First-principles data

- InCs3As2 (Ibam): r2SCAN+rVV10 ΔE(VB1–VB2) 0.04 eV
- TiLiCs2Cl6 (Immm): r2SCAN+U+rVV10 depth of the opposite-spin VBM below the overall VBM 1.56 eV, energy of the other spin channel's band edge above the conduction band minimum 0.66 eV